r2SCAN+U predicts that NiWO4 (space group P2/c) has a nearest-neighbour W–O distance of 1.80 Å and a nearest-neighbour Ni–O distance of 2.05 Å.
r2SCAN predicts that Ga₄NbO₈ (space group C2/m, #12) has a nearest-neighbour Ga–O distance of 1.82 Å and a nearest-neighbour Nb–O distance of 1.98 Å.